With AM05, we obtain for the V₇Ge(100) surface in I4/mmm (slab thickness = 10.5 Å) (remark: doubtful: it includes the strain energy of another functional's geometry) a surface energy of 2.69 J/m2.
Calculations on the MnFe₂Ga(110) surface in Fm-3m (slab thickness = 6.0 Å) with GGA-PBEsol (remark: not the ground state) yield a surface energy of 2.71 J/m2.